Calculated properties

[DFT-r2SCAN] Cs2MgTe2 in Ibam: shear modulus = 6 GPa, Young's modulus = 15 GPa
[DFT-r2SCAN] LiCuAl2S4 in I-4: density-of-states mass of the electrons = 0.44 mₑ, density-of-states mass of the holes = 15.67 mₑ, electrons' least distance to the next band, among the states near their edge = 0.34 eV, electron mass in the lightest direction = 0.37 mₑ, electron mass in the heaviest direction = 0.67 mₑ, distance from the electrons' edge to the other spin's = 0.00 eV
[r2SCAN+rVV10] GaAlGe2Se2 in R3m: shear modulus = 24 GPa, Young's modulus = 59 GPa
[r2SCAN+U] Zn2CoTa2O8 in C2/c: formation energy = -2.46 eV per atom
[DFT-r2SCAN] SrSiP2 in P41212: formation energy = -0.84 eV per atom
[DFT-r2SCAN] LiScHf4Zr15O39 in P1: bulk modulus = 190 GPa
[DFT-HSE06] CaSnGeO5 in C2/c: volume = 12.9 Å³ per atom
[r2SCAN+rVV10] BaCuGeO in P4/nmm: shear modulus = 39 GPa, Young's modulus = 102 GPa
[DFT (LDA)] Lu3C in P-3m1: shear modulus = 32 GPa, Young's modulus = 84 GPa
[HSE06+D3] In(SeO4)(OH) in P21/c: theoretical band gap = 4.53 eV
[DFT-r2SCAN] RbBaSnNbO6 in F-43m: formation energy = -2.59 eV per atom
[r2SCAN+rVV10] CsTa9Te16 in P-3m1: formation energy = -0.44 eV per atom